| Compound | Symmetry | Method | Result |
|---|---|---|---|
| tetragonal Zn2AgCa3 | No. 123 | r2SCAN meta-GGA | interband ε2 (3 eV) 5.6; interband ε2 (5 eV) 3.6 |
| orthorhombic WNb11 | No. 71 | r2SCAN meta-GGA | interband ε2 (3 eV) 19; interband ε2 (5 eV) 23 |
| orthorhombic W5Ti | No. 65 | r2SCAN meta-GGA | interband ε2 (3 eV) 20; interband ε2 (5 eV) 21 |
| hexagonal CuBaGe | No. 187 | r2SCAN meta-GGA | interband ε2 (0.5 eV) 6.0; interband ε2 (0.75 eV) 7.9; interband ε2 (1 eV) 17; interband ε2 (1.25 eV) 39; interband ε2 (1.5 eV) 24; interband ε2 (2 eV) 8.2 |
| monoclinic Ga2AgCa8 | No. 12 | r2SCAN meta-GGA | interband ε2 (0.5 eV) 53; interband ε2 (0.75 eV) 47; interband ε2 (1 eV) 33; interband ε2 (1.25 eV) 23; interband ε2 (1.5 eV) 20; interband ε2 (2 eV) 11 |
| hexagonal AlSc4C2Sb | No. 187 | r2SCAN meta-GGA | interband ε2 (0.5 eV) 14; interband ε2 (0.75 eV) 34; interband ε2 (1 eV) 28; interband ε2 (1.25 eV) 17; interband ε2 (1.5 eV) 16; interband ε2 (2 eV) 13 |
| WPd3Pt4 | I4/mmm | r2SCAN meta-GGA | interband ε2 (0.5 eV) 137; interband ε2 (0.75 eV) 90; interband ε2 (1 eV) 71; interband ε2 (1.25 eV) 59; interband ε2 (1.5 eV) 52; interband ε2 (2 eV) 28 |
| ScNiPdSi3 | I4/mmm | r2SCAN meta-GGA | interband ε2 (0.5 eV) 73; interband ε2 (0.75 eV) 33; interband ε2 (1 eV) 20; interband ε2 (1.25 eV) 22; interband ε2 (1.5 eV) 22; interband ε2 (2 eV) 20 |
| cubic GaZnNiLi | No. 216 | r2SCAN meta-GGA | interband ε2 (0.5 eV) 20; interband ε2 (0.75 eV) 21; interband ε2 (1 eV) 8.1; interband ε2 (1.25 eV) 4.6; interband ε2 (1.5 eV) 4.5; interband ε2 (2 eV) 9.5 |
| YFeNi4 | Cmmm | r2SCAN meta-GGA | interband ε2 (3 eV) 13; interband ε2 (5 eV) 6.0 |
| Ba3In8Bi3 | Immm | r²SCAN+rVV10 | interband ε2 (3 eV) 13; interband ε2 (5 eV) 4.6 |
| tetragonal PtLaSiN | No. 129 | r2SCAN meta-GGA | interband ε2 (3 eV) 7.0; interband ε2 (5 eV) 7.6 |
| CuAu2Zn | I4/mmm | r2SCAN meta-GGA | interband ε2 (3 eV) 7.8; interband ε2 (5 eV) 4.9 |
| trigonal U2PN2 | No. 164 | r2SCAN meta-GGA | interband ε2 (0.5 eV) 29; interband ε2 (0.75 eV) 21; interband ε2 (1 eV) 13; interband ε2 (1.25 eV) 8.4; interband ε2 (1.5 eV) 5.9; interband ε2 (2 eV) 6.6 |
| Ba2Ag4Sn3Sb | P-4m2 | r2SCAN meta-GGA | interband ε2 (0.5 eV) 83; interband ε2 (0.75 eV) 47; interband ε2 (1 eV) 23; interband ε2 (1.25 eV) 14; interband ε2 (1.5 eV) 13; interband ε2 (2 eV) 8.1 |
| trigonal GaCd2Ca3 | No. 164 | r2SCAN meta-GGA | interband ε2 (0.5 eV) 79; interband ε2 (0.75 eV) 18; interband ε2 (1 eV) 9.7; interband ε2 (1.25 eV) 7.4; interband ε2 (1.5 eV) 8.3; interband ε2 (2 eV) 9.3 |
| cubic Fe4ScP12 | No. 204 | r2SCAN meta-GGA | interband ε2 (3 eV) 15; interband ε2 (5 eV) 19 |
| hexagonal Sc4SiC2S | No. 187 | r2SCAN meta-GGA | interband ε2 (0.5 eV) 0.00; interband ε2 (0.75 eV) 0.16; interband ε2 (1 eV) 1.6; interband ε2 (1.25 eV) 11; interband ε2 (1.5 eV) 16; interband ε2 (2 eV) 14 |
| Ba2Pd6GeB | R-3m | r2SCAN meta-GGA | interband ε2 (0.5 eV) 78; interband ε2 (0.75 eV) 42; interband ε2 (1 eV) 21; interband ε2 (1.25 eV) 13; interband ε2 (1.5 eV) 11; interband ε2 (2 eV) 20 |
| LiMn3S4F2 | P-3m1 | r²SCAN+rVV10 | interband ε2 (0.5 eV) 3.5; interband ε2 (0.75 eV) 7.8; interband ε2 (1 eV) 5.1; interband ε2 (1.25 eV) 3.5; interband ε2 (1.5 eV) 5.5; interband ε2 (2 eV) 6.1 |
| tetragonal ordered V2In0.5Al0.5 | No. 123 | r2SCAN meta-GGA | interband ε2 (3 eV) 22; interband ε2 (5 eV) 8.4 |
| Ni2B | Fm-3m | r2SCAN meta-GGA | interband ε2 (0.5 eV) 19; interband ε2 (0.75 eV) 18; interband ε2 (1 eV) 20; interband ε2 (1.25 eV) 23; interband ε2 (1.5 eV) 27; interband ε2 (2 eV) 18 |
| rhombohedral Rh4TiMg3 | No. 166 | r2SCAN meta-GGA | interband ε2 (0.5 eV) 49; interband ε2 (0.75 eV) 47; interband ε2 (1 eV) 16; interband ε2 (1.25 eV) 17; interband ε2 (1.5 eV) 20; interband ε2 (2 eV) 21 |
| orthorhombic Cu5LaP3 | No. 63 | r2SCAN meta-GGA | interband ε2 (0.5 eV) 28; interband ε2 (0.75 eV) 16; interband ε2 (1 eV) 13; interband ε2 (1.25 eV) 15; interband ε2 (1.5 eV) 18; interband ε2 (2 eV) 18 |
| tetragonal Rh2YGe2 | No. 139 | r2SCAN meta-GGA | interband ε2 (0.5 eV) 48; interband ε2 (0.75 eV) 37; interband ε2 (1 eV) 31; interband ε2 (1.25 eV) 23; interband ε2 (1.5 eV) 19; interband ε2 (2 eV) 16 |
| Ca3Rh2H | C2/c | r2SCAN meta-GGA | interband ε2 (0.5 eV) 19; interband ε2 (0.75 eV) 17; interband ε2 (1 eV) 17; interband ε2 (1.25 eV) 14; interband ε2 (1.5 eV) 17; interband ε2 (2 eV) 16 |
| tetragonal Ni2YSi3 | No. 139 | r2SCAN meta-GGA | interband ε2 (0.5 eV) 63; interband ε2 (0.75 eV) 36; interband ε2 (1 eV) 22; interband ε2 (1.25 eV) 20; interband ε2 (1.5 eV) 16; interband ε2 (2 eV) 12 |
| orthorhombic AuY2Se | No. 63 | r2SCAN meta-GGA | interband ε2 (0.5 eV) 52; interband ε2 (0.75 eV) 32; interband ε2 (1 eV) 22; interband ε2 (1.25 eV) 16; interband ε2 (1.5 eV) 13; interband ε2 (2 eV) 8.6 |
| hexagonal Ga3Ho | No. 194 | r2SCAN meta-GGA | interband ε2 (3 eV) 15; interband ε2 (5 eV) 7.2 |
| trigonal Ni2AgS3 | No. 164 | r2SCAN meta-GGA | interband ε2 (3 eV) 9.9; interband ε2 (5 eV) 4.4 |
| orthorhombic Pt2PdMg3 | No. 65 | r2SCAN meta-GGA | interband ε2 (3 eV) 8.8; interband ε2 (5 eV) 4.6 |
| RhPtSn2 | Pmc21 | r2SCAN meta-GGA | interband ε2 (0.5 eV) 19; interband ε2 (0.75 eV) 28; interband ε2 (1 eV) 37; interband ε2 (1.25 eV) 41; interband ε2 (1.5 eV) 23; interband ε2 (2 eV) 18 |